| Compound | Space group | Theory | Result |
|---|---|---|---|
| TiAg3 | P63/mmc | OFR2 | volume 17 Å^3/atom |
| Sc3O4F | Pnma | r2SCAN | total magnetic moment per atom 0.0 μB/atom |
| Gd2CrSiO8 | I-4m2, #119 | r2SCAN | K0 137 GPa |
| Gd3CuO6 | P-1, #2 | r2SCAN+U | modulus of rigidity 59 GPa; Young modulus 155 GPa |
| Na2Nb2Si3O12 | C2/c, #15 | r2SCAN | modulus of rigidity 62 GPa; Young modulus 157 GPa |
| CuC2NH2Br | P-1, #2 | r2SCAN+D4 | modulus of rigidity 6 GPa; Young modulus 17 GPa |
| ScNiRh2B | P4/mmm, #123 | r2SCAN | total magnetic moment per atom 0.0 μB/atom |
| PdGa2 | Im-3m, #229 | r2SCAN | total magnetic moment per atom 0.0 μB/atom |